DFT results

[DFT (LDA)] tetragonal CuAl2Se4 [I-42m], (101) surface plane, 19.1 Å film: work function = 5.8 eV